DFT results

1. monoclinic hafnium(IV) oxide in P2₁/c, magnesium interstitial defect, in the lowest-energy configuration along its migration path: HSE06 (remark: a rival form or path lies close; not checked against measurements) relaxation volume (charge state +2, electron reservoir at the VBM) 7.1 Å^3, charge-state +2 relaxation volume, Fermi level pinned to the conduction band edge 7.2 Å^3
2. gaseous Rh(CO)4, name: tetracarbonylrhodium: ωB97M-V//ωB97X-D3(BJ) C 2p character of the orbital vacated on vertical ionization 35 %, Rh 4d character of the orbital vacated on vertical ionization 26 %, O 2p character of the orbital vacated on vertical ionization 16 %, C 2s character of the orbital vacated on vertical ionization 14 %, fraction of the vertically ionized orbital outside the occupied free-atom shells 7 %, hole-orbital RMS radius (vertical ionisation) 2.0 Å